Simulation summary

a free-standing (001) film of 6 cation layers cut from polar orthorhombic (Pca21) HfO2, polar axis c, 1×2 cell, with 2 × (OH⁻ added on the positive face and H⁺ added on the negative face), doped with 1 Ce for Hf per 52 Å² cell, dopants in the outermost cation layer at the polarization's negative face
functional: LDA on r²SCAN+rVV10 geometries
remark: the same calculation in r2SCAN+rVV10 missed its lab check; includes a lasting rearrangement of the host with the dopants in the middle
segregation energy from the film's middle (negative if favorable): -0.966 eV per Ce